Simulation summary

Ru in No. 194, impurity-diffusion jump of one aluminum atom into a neighboring ruthenium vacancy, migration path of 2.64 Å, initial-to-final site vector (0.33, 0.67, 0.5) in crystal coordinates; PBEsol + a wind-force scattering model (remark: the same calculation in r2SCAN missed its lab check; its sign is often wrong in transition metals); K (= Z*w·ρ, j ∥ jump direction, negative along the electron flow) 70 μΩ·cm